[r2SCAN+rVV10] Ta2NbCN2 (Pm), +2.25% uniaxial strain along [010]: calculated bandgap energy = 0.00 eV